When LiNbO3-type ZnSnO3 in R3c is calculated with LDA, the electron band mass is 0.21 mₑ.
We ran PBEsol on FrRbCu₂Te₂ in Cm, monoclinic and found that its electron band mass is 0.17 mₑ.
When an ultrathin sheet of CdI2-type hafnium(IV) sulfide (3 ML) is calculated with rev-vdW-DF2, the electron band mass is 0.44 mₑ.
We ran HISS on CrGe2F6 in P-1 (remark: doubtful) and found that its electron band mass is 0.96 mₑ.
When a sheet of CdAt2 in R-3m (4 layers) is calculated with TASK (remark: doubtful), the electron band mass is 0.46 mₑ.
We ran r²SCAN on InAl3GaP3As2 in Cm (remark: doubtful) and found that its electron band mass is 0.34 mₑ.
When LaIn₂ScO₆ in P1, triclinic is calculated with PBEsol, the electron band mass is 0.36 mₑ.
We ran r²SCAN on Rb₃KNa₂Li₂Te₄ in Fmm2, orthorhombic and found that its electron band mass is 0.25 mₑ.